First-principles data

DFT (r2SCAN) predicts that hexagonal HfGeC<sub>6</sub> (P6<sub>3</sub>mc) has a crystallographic density D<sub>x</sub> of 3.65 g/cm3, an energy above the convex hull of competing phases of 1087 meV per atom and a cohesive energy per atom of 6.18 eV per atom.